DFT results

r2SCAN run on Ru self-interstitial atom diffusing along the Σ5 (210) symmetric [001] tilt grain boundary in RuAl with the CsCl structure (remark: not checked against measurements; the defect's lowest form includes an antisite, and might come apart) finished: segregation energy from the same defect in bulk RuAl (negative if bound) = -2.63 eV
PBEsol run on diffusion of the Al self-interstitial along the coincidence interface of RuAl(110) with Ta-terminated WC-type TaN(0001), 6:10 lattice match, 24.7° rotation, strains of 1.6% and -0.5% in TaN (remark: the same calculation in r2SCAN missed its lab check; an idealized interface; the defect's lowest form includes an antisite, and might come apart) finished: segregation energy from the same defect in bulk RuAl (negative if bound) = -1.70 eV
r2SCAN run on diffusion of the Al self-interstitial along the coincidence interface of RuAl(110) with Ti-terminated TiN(111), 13:21 lattice match, 11.3° rotation, strains of 1.7% and -1.2% in TiN (remark: this method missed its lab check; an idealized interface; the defect's lowest form includes an antisite, and might come apart) finished: segregation energy from the same defect in bulk RuAl (negative if bound) = -1.47 eV
PBEsol run on diffusion of the Al vacancy along the coincidence interface of RuAl(110) with Si-terminated 3C-SiC(111), 13:20 lattice match, 16.1° rotation, strains of 0.8% and -1.3% in SiC (remark: the same calculation in r2SCAN missed its lab check; an idealized interface; not relaxed in its magnetic state) finished: segregation energy from the same defect in bulk RuAl (negative if bound) = -1.48 eV